formula; symmetry; theory; result
I10La6Tc; P-1, no. 2; r²SCAN+rVV10; "number of electrons in occupied 5p states per I atom 5.3; mean energy of the filled iodine 5p states measured from the valence band edge -3.77 eV"
Al3Ca; Pmmn, no. 59; r2SCAN; "number of electrons in occupied 3p states per Al atom 2.4; occupied Al 3p band center relative to the Fermi level -3.20 eV"
Mg2MnN4Sr; Pmn21, no. 31; r2SCAN; "number of electrons in occupied 3d states per Mn atom 5.0; occupied Mn 3d band center relative to the Fermi level -4.40 eV; number of electrons in occupied 2p states per N atom 4.5; occupied N 2p band center relative to the Fermi level -3.11 eV"
Ag3K2P2Rb; R-3m, no. 166; r²SCAN+rVV10; "number of electrons in occupied 3p states per P atom 4.4; mean energy of the filled phosphorus 3p states measured from the valence band edge -1.56 eV"
CdNa2OTe; P4/mmm, no. 123; r2SCAN; "number of electrons in occupied 4d states per Cd atom 9.9; mean energy of the filled cadmium 4d states measured from the valence band edge -8.04 eV; number of electrons in occupied 2p states per O atom 5.3; mean energy of the filled oxygen 2p states measured from the valence band edge -1.88 eV; number of electrons in occupied 5s states per Te atom 1.8; mean energy of the filled tellurium 5s states measured from the valence band edge -9.98 eV"
Ba4Ga4Pt; P42/nmc, no. 137; r2SCAN; "number of electrons in occupied 4p states per Ga atom 2.6; occupied Ga 4p band center relative to the Fermi level -1.94 eV"
Ba2CoO6Pd; C2/m, no. 12; r²SCAN+U; "number of electrons in occupied 5p states per Ba atom 5.9; occupied Ba 5p band center relative to the Fermi level -10.81 eV; number of electrons in occupied 3d states per Co atom 6.9; occupied Co 3d band center relative to the Fermi level -4.30 eV; number of electrons in occupied 4d states per Pd atom 7.8; occupied Pd 4d band center relative to the Fermi level -4.18 eV"
GeNi5P; P4/mmm, no. 123; r2SCAN; "number of electrons in occupied 3d states per Ni atom 8.9; occupied Ni 3d band center relative to the Fermi level -2.42 eV; number of electrons in occupied 4s states per Ge atom 1.5; occupied Ge 4s band center relative to the Fermi level -10.30 eV; number of electrons in occupied 4p states per Ge atom 3.2; occupied Ge 4p band center relative to the Fermi level -5.03 eV"